First-principles data

Within DFT (LDA), FeCo2Ni in P4/mmm is found to have an average DOS within approximately ±0.2 eV of the Fermi level of 1.175 states/eV per atom, a mean carrier speed at the Fermi energy of 2.449 10⁵ m/s, a spin polarisation of the electronic states near the Fermi level of -17.62 % and a maximum spin magnetic moment on a single atom of 2.321 μB.
Al2Ga4N3P3 in #8 (-3% (100) biaxial strain) was studied in DFT-PBEsol, where its average DOS within approximately ±0.4 eV of the Fermi level equals 0.035 states/eV per atom, its E(ε) − E(0) equals 17.70 meV atom⁻¹ and its avg. in-plane stress (+ = tension) equals -6.262 GPa.